DFT results

Formula & Symmetry & Functional & Incompressibility [GPa] \\
\hline
Ru$_{2}$FeBi & Fm-3m, #225 & SevenNet-l3i5 (machine-learned potential) & 158 \\
vanadium disulfide & P-3m1, #164 & rev-vdW-DF2 & 51 \\